First-principles data

When the aqueous cleavage of the Si-O bond of Si(OSiH3)(OH)2-OSiH3 (a cluster model of SiO2) by water (helped by NH4⁺) (1 M etchant, 3 more waters treated explicitly, associative channel) is calculated with LC-ωPBE-D3(BJ)/SMD//B3LYP-D4 (remark: this method missed its lab check; in ωB97M-V/SMD it lies below a neighboring minimum, so is no barrier from that side), the ΔG‡(TS1) vs. separated reactants (Si–O formation, 25 °C) is 68.2 kJ mol⁻¹ and the free energy of the third activated complex (H transfer) relative to the sum of the individual reactant free energies at 25 °C is 81.5 kJ mol⁻¹.
When the aqueous cleavage of the Si-O bond of Si(OSi(OH)3)2F-OSi(OH)3 (a cluster model of SiO2) by F⁻ (1 M etchant, 3 more waters treated explicitly, associative channel) is calculated with ωB97M-V/C-PCM//B3LYP-D4 (remark: this method missed its lab check; in ωB97M-V/SMD it lies below a neighboring minimum, so is no barrier from that side), the ΔG‡(TS1) vs. separated reactants (Si–F formation, 25 °C) is 10.4 kJ mol⁻¹.
We ran ωB97M-V/SMD//B3LYP-D4 on the wet chemical oxidation of the In-As bond in InAs (cluster model InCl2(H2O)-AsH2) by aqueous H2O2 (explicit solvation by 3 extra waters, 1 molar etchant, oxidation in more than one elementary step) (remark: this method missed its lab check; probably too high, as this functional overestimates saddles with a long O-O bond; includes the metal's uptake of water; the metal may hold too few waters) and found that its Gibbs energy of the first transition state relative to the separated reactants (As-O forms, O-O breaks and 3 H transfers, 25 °C) is 116.6 kJ/mol.
We ran ωB97M-V/C-PCM//B3LYP-D4 on the wet chemical oxidation of the Si-Ge bond in SiGe (cluster model Si(GeH3)2F-GeH3) by aqueous H2O2 (explicit solvation by 3 extra waters, 1 molar etchant, oxidation in more than one elementary step) (remark: this method missed its lab check; in ωB97M-V/SMD it lies below a neighboring minimum, so is no barrier from that side) and found that its ΔG_TS1 referenced to the separate reactants (Si–O bond making and H transfer, T = 25 °C) is 53.8 kJ mol⁻¹.